Calculated properties

1. NiRh6Ir5 [Cmmm]: r²SCAN ρλ along the worst axis 6.78 ×10⁻¹⁶ Ω m²
2. orthorhombic AlIrHf [Cmcm, #63]: r²SCAN single-crystal elastic constant C44 86.3 GPa, single-crystal elastic constant C55 120 GPa, single-crystal elastic constant C66 77.2 GPa
3. monoclinic Ga<sub>4</sub>Rh<sub>2</sub>La<sub>3</sub> [C2/m, #12]: r²SCAN V/N 22.4 A^3/atom
4. YbBi2O4I [P4/mmm]: r²SCAN n-type DOS effective mass 13 mₑ, effective conduction band density of states (300 K) 1.2e+21 per cm³, splitting between the lowest CB and the next like-spin CB 1.31 eV, hole effective mass 0.75 mₑ, m<sub>dh</sub>* 3.3 mₑ, effective DOS N<sub>v</sub> (T = 300 K) 1.5e+20 per cm³
5. cubic TiNa<sub>8</sub>As<sub>4</sub> [Fd-3m, #227]: r²SCAN band gap E<sub>g</sub> neglecting spin-orbit coupling (r2SCAN) 1.58 eV
6. orthorhombic AlCr<sub>4</sub>B<sub>6</sub> [Cmmm, #65]: r²SCAN d<sub>NN</sub>(B–B) 1.70 Å, shortest Cr–B distance 2.14 Å, shortest Al–B distance 2.22 Å
7. cubic Pa<sub>6</sub>BCl<sub>15</sub> [Im-3m, #229]: r2SCAN+rVV10 effective mass of electrons 5.90 mₑ
8. Ba8AgN2 [C2/m]: r2SCAN+rVV10 single-crystal elastic constant C11 10.3 GPa, single-crystal elastic constant C12 7.2 GPa, single-crystal elastic constant C13 5.2 GPa, single-crystal elastic constant C22 9.0 GPa, single-crystal elastic constant C23 5.9 GPa, single-crystal elastic constant C33 11.8 GPa